Simulation summary

With BLYP+SOC, we obtain for CuIn2PSe2 [I-4m2] (at 4 GPa) a calculated energy gap of 0.00 eV.
With M06-2X, we obtain for PtPdSe4 [P21/c] (+1.5% biaxial strain in the (001) plane) a calculated energy gap of 3.31 eV.
With HSE06+D3(BJ), we obtain for ZnSb2S [R3m] a calculated energy gap of 0.77 eV.
With HSE06, we obtain for SrSb2SnO6 [R3] a calculated energy gap of 4.21 eV.
Calculations on La3SbBiAs [C2/c] (P = 1.5 GPa) with r2SCAN yield a calculated energy gap of 0.00 eV.
Calculations on CsK3Au2Sb2 [Pm] with PBEsol yield a calculated energy gap of 0.87 eV.
Calculations on CsRbCa2Sb2 [P4mm] with HSE06 yield a calculated energy gap of 2.14 eV.
With PBEsol, we obtain for ScGeNO2 [Imma] a calculated energy gap of 1.16 eV.
Calculations on Pb5CdS5Se [P3m1] (-1% [0001] uniaxial strain) with HISS+SOC yield a calculated energy gap of 0.64 eV.
Calculations on TaMnIrAl [F-43m] (-0.75% uniaxial strain along [111]) with HSE06 yield a calculated energy gap of 0.89 eV.
Calculations on RbLaF4 [P4/mmm] with PBEsol yield a calculated energy gap of 6.49 eV.
Calculations on Ba2LaSbO6 [R-3] with revTPSS yield a calculated energy gap of 4.22 eV.
With PBEsol, we obtain for Pt3SiGe [Cmcm] a calculated energy gap of 0.00 eV.
Calculations on MgLu3O [Pm-3m] (ε_biax = +3% in the (111) plane, all other strains zero) with r2SCAN yield a calculated energy gap of 0.00 eV.
With HSE06+D3, we obtain for lithium iodide [P-3m1] (+1% [1-100] uniaxial strain) a calculated energy gap of 5.20 eV. As measured, unstrained LiI (Fm-3m) has a band gap of 6.0 eV.
Calculations on MgZnCd2Te4 [Cm] (+3% biaxial strain in the (010) plane) with r2SCAN yield a calculated energy gap of 1.26 eV.